First-principles data

* clean GaAs(110) surface, C atom (in C2H6N; bonded to 3 H and N; one of 2 alike) of the adsorbed product of the step Hf(NMe2)4 → Hf(NMe2)3* + NMe2*, surface coverage 0.74 nm⁻²: PBEsol ΔSCF on r2SCAN+rVV10 geometries (remark: not checked against measurements; the product may have lower forms) C 1s binding energy minus that of C bonded to 3 H and one N in Hf(NMe2)4 gas -0.95 eV
* gas-phase dissociative ionization e⁻ + Ru(PhEt)(dmbd) → Ru(dmbd)⁺ + PhEt + 2 e⁻, PhEt: ethylbenzene, dmbd: 2,3-dimethylbutadiene: ωB97M-V//ωB97X-D3(BJ) (remark: not checked against measurements) E$_{th}$ (thermochemical, 0 K) 9.15 eV
* gas-phase dissociative ionization e⁻ + SnMe(NMe2) → SnMe⁺ + NMe2 + 2 e⁻: ωB97M-V//ωB97X-D3(BJ) (remark: not checked against measurements) E$_{th}$ (thermochemical, 0 K) 9.39 eV
* diamond (C), Mo$_\text{C}$ defect, defect charge -1, spin moment 1 μ$_{B}$, 1×10²⁰ defects per cm³, phonon-electron scattering not included: r2SCAN + T-matrix and Boltzmann transport (remark: this method missed its lab check on dopants that give free carriers; leaves out scattering by the defect's spin or reorientation; rough, as its electronic state depends on the k-points; the force constants are rough) lattice contribution to the thermal conductivity at 200 K 650 W/(m K), lattice contribution to the thermal conductivity at 400 K 427 W/(m K), lattice contribution to the thermal conductivity at 600 K 386 W/(m K)
* Zr (P6$_{3}$/mmc), N–vacancy complex, exposed to N$_{2}$ gas at 1 bar, equilibrium vacancy population, compound formation suppressed: PBEsol on rescaled r2SCAN geometries (remark: not checked against measurements; a site further from the vacancy may bind it more; beyond the dilute limit, so only a formal value) base-10 logarithm of the solid solubility of nitrogen at 100 °C in atoms per matrix atom 14.3, base-10 logarithm of the solid solubility of nitrogen at 400 °C in atoms per matrix atom 6.4, base-10 logarithm of the solid solubility of nitrogen at 800 °C in atoms per matrix atom 2.8
* α-SnO (P4/nmm), Sc$_\text{Sn}$ defect: r2SCAN+rVV10 Bader charge of the Sc atom in charge state +1 2.01 e
* alpha-Al2O3 (R-3c), C on O's site next to interstitial H, charge -1, C1 symmetry, atom: the defect's C, with 1 H and 4 Al as neighbours: r²SCAN Einstein wavenumber ν̃_E in the stiffest direction with the remaining atoms held fixed 1023 cm⁻¹, second-highest vibrational wavenumber from the single-atom partial Hessian (all other atoms frozen) 933 cm⁻¹, single-atom vibrational frequency in the softest direction with all other atoms frozen 789 cm⁻¹
* Mo/1H-TaS$_{2}$ free-standing monolayer with one S2 double vacancy, both S atoms of a column removed (one Mo atom), in its adsorbed configuration: rev-vdW-DF2 Q$_{B}$(Mo) 0.14 e, local magnetic moment on the Mo atom from Hirshfeld partitioning 0.25 μ_B, total spin moment M$_{tot}$ 0.57 μ_B, distance of closest approach between Mo and S atoms 2.43 Å, distance of closest approach between Mo and Ta atoms 2.50 Å
* CuAu-I GaAlAs$_{2}$, Mg$_\text{Al}$ defect, alloy with an ordered atomic arrangement: r2SCAN with HSE06 band edges (remark: this method missed its lab check) max. stable charge state q 0.00 e, lowest stable charge state q -1 e
* ($\bar{1}$11)-oriented monoclinic HfO$_{2}$ after surface hydroxylation (2.3 × 10¹⁴ terminal and 2.3 × 10¹⁴ bridging OH groups/cm²), Hf atom (in C3H9HfO3; bonded to 3 O, and to 2 O of the surface) of the adsorbed product of the step O-H* + Hf(OMe)4 → O-Hf(OMe)3* + MeOH, surface coverage 0.76 nm⁻²: r2SCAN+rVV10 (remark: the product may have lower forms) shortest Hf–O bond length 1.93 Å, d$_{max}$(Hf–O) 2.06 Å, shortest Hf–O_surf bond distance 1.92 Å, max. Hf-O bond length (adsorbate-substrate) 2.13 Å, Δz above the uppermost heavy atom of the adsorbate-free surface 0.8 Å
* methylated a-SiO$_{2}$ slab modeling SiOCH, bearing 2.8 Si-CH$_{3}$ groups and 1.4 OH groups per nm², reaction O-H* + RuO4 → O-RuO3(OH)*, in-plane cell area 1.45 nm²: r2SCAN+rVV10 (remark: this method missed its lab check on barriers; a lower, reacted state exists; one patch of a glass that a learned potential made; the slab may have a lower form) surface reaction barrier starting from the adsorbed state 1.34 eV
* interstitial C at the asymmetric 104° grain boundary (2 -3 5)/(-1 0 -1) in MnP-type NiSi, site ranked 1 of 147 from the most stable by a learned potential, 0.79 solute atoms per nm²: r²SCAN (remark: may depend on the cell's size) shortest carbon-silicon distance 1.84 Å, Bader charge q$_{B}$ of the C impurity -2.67 e, Voronoi cell volume of the C solute 9.7 Å^3
* amorphous In$_{2}$O$_{3}$, O atom (bonded to 4 In; 2.64 Å from the defect) at interstitial H (charge -1; as a hydroxyl; nearest metals In at 2.5 Å, In at 2.5 Å, In at 2.6 Å, In at 2.8 Å and In at 2.8 Å): HSE06 on r2SCAN geometries (remark: such values missed their lab check; a learned potential made the glass; it may ionize in a larger cell; metals trap two of the electrons, and in HSE06 such forms are almost never as stable as charge +1; includes a lasting rearrangement of the glass) C_Q(¹⁷O) -3.91 MHz
* Co(0001) with 1.2 Cl/nm² on the terrace, etch step *CoCl2 + *Cl → CoCl3(g) (the Co is an adatom, and takes Cl from the terrace), 0.84 nm² slab cell: r2SCAN+rVV10 (remark: not checked against measurements; a higher saddle may lie on the way; the open-shell product is less sure; the saddle may be that of another motion) overall barrier including desorption (largest rise from any state to a later one) 4.48 eV
* amorphous indium gallium zinc oxide with an atomic ratio of In:Ga:Zn = 3:1:2, In atom (bonded to 4 O; 3.06 Å from the defect) at interstitial H (charge -1; as a hydroxyl; nearest metals In at 2.6 Å, In at 2.7 Å, In at 3.0 Å, In at 3.0 Å and In at 3.1 Å): LAK on r2SCAN geometries (remark: such values missed their lab check, which had only other elements; a learned potential made the glass; the structure isn't a minimum in HSE06; it may ionize in a larger cell; metals trap two of the electrons, and in HSE06 such forms are almost never as stable as charge +1; includes a lasting rearrangement of the glass) C_Q(¹¹⁵In) -464 MHz
* clean (110) surface of tungsten, SiH2I2 adsorbed on a full inhibitor layer of butanethiol (bound by BuSH → C4H9* + S* + ½ H2; 2.7 per nm²), in-plane cell area 1.48 nm²: transition-state theory on rev-vdW-DF2//r2SCAN+rVV10 (remark: not checked against measurements; with estimated vibrations) log10 of the rate coefficient for molecular desorption in s⁻¹ at 250 °C 12.9
* zinc-blende BP, Cl$_\text{P}$ defect, in the q = +2 charge state: HSE (remark: from a small supercell, whose images affect the defect strongly) distance between Cl and its 4 nearest B neighbours 2.16 Å, force constant k of the Cl–B stretch (4 nearest B atoms) -2.0 eV/Å²
* InGaZnO4 (P2/m), vacancy of O next to a vacancy of Zn, with its cations ordered, on the O site with 2 Ga + 2 Zn neighbours at a mean 1.99 Å, net spin 0 μB at charge +2 and 1 μB at charge +1, in a metastable form at charge +2: HISS (remark: may be a broken-symmetry spin state; one charge is never the lowest (negative U); such values missed their lab check) E(q = +2, R$_{eq}$ of q = +1) − E(q = +2, R$_{eq}$ of q = +2) 1.43 eV, E(q = +1, R$_{eq}$ of q = +2) − E(q = +1, R$_{eq}$ of q = +1) 1.34 eV
* gas-phase reaction SiCl(CH3)3 + cyclo[CH2SiH2CH2SiH2] → Si(CH3)3(CH2SiH2CH2SiH2Cl), second reactant: a molecular model of a carbosilane ring of two Si; surface modeled: a low-k organosilicate: ωB97X-D3(BJ) ΔS$_{rxn}$ at 298 K and 1 bar -155.4 J/(mol K), ZPE correction to ΔH$_{rxn}$ 7.8 kJ/mol
* RuO$_{4}$ on unpassivated Cu$_{2}$O(111), molecular adsorbate, areal density 0.81 nm⁻²: r2SCAN+rVV10 (remark: not checked against measurements; partly dissociated, with a bond stretched by over 18%; a bond of the surface opens) adsorbate binding energy E$_{b}$ (more negative = stronger binding) -2.55 eV
* gaseous Ag(dmap), dmap: 1-dimethylamino-2-propoxo: PBE0-D3(BJ) dipole moment of the molecule, μ 5.02 D, E$_{HOMO}$ -5.59 eV, computed energy difference between the LUMO and the HOMO 3.54 eV, E$_{ZPE}$ 448.6 kJ/mol, entropy at 298 K and standard pressure 420 J/(mol K), harmonic frequency of the strongest IR band 2979 cm⁻¹
* otherwise hydrogen-terminated Si(001) 2x1 surface with rebonded SB-type steps, reaction SiH2Cl2(g) → SiH2Cl* + Cl* (dissociative adsorption) at two neighbouring rebonded atoms at a step's foot (bare Ge and bare Ge), in-plane supercell area 4.73 nm²: rev-vdW-DF2//r2SCAN+rVV10 (remark: r2SCAN+rVV10 missed its lab check on barriers) barrier height referenced to the adsorbed state 0.25 eV, apparent activation energy (TS relative to the separated reactants) -0.36 eV, reverse barrier height E$_{b}$,rev 1.44 eV
* gas-phase reaction CH3NHCH2CH2N(CH3)CH3 → CH3NHCH2CH2NCH3 + CH3: a collision-limit estimate on CCSD(T)//PBE0-D3(BJ) with Lindemann falloff (remark: not checked against measurements) log10 of the upper limit to the rate constant in s⁻¹ at 300 °C in 100 Pa of N$_{2}$ -9.2
* TS of the silylation Pt(CH$_{2}$CHCH$_{2}$)$_{2}$(g) + SiH$_{4}$(g) → Pt(CH$_{2}$CHCH$_{2}$)(SiH$_{3}$)(g) + CH$_{3}$CHCH$_{2}$(g), singlet PES: ωB97X-D3(BJ) r(Pt–C) for the bond being broken 2.19 Å, Mayer bond index of the breaking Pt···C bond 0.65, r(H–Si) for the bond being broken 2.30 Å, Mayer bond index of the breaking H···Si bond 0.17, incipient Pt–Si bond distance 2.35 Å, Mayer bond order between the bond-forming Pt and Si atoms 0.86